First-principles data

elpasolite-type K2NaGaF6 (Fm-3m)
functional: r2SCAN
electronic contribution to the dielectric constant: 2.00
frequency of the lowest-lying optic mode at the zone centre: 25 1/cm
max. Gamma-point phonon frequency (incl. LO/TO splitting): 560 1/cm
mean infrared-active phonon frequency: 133 1/cm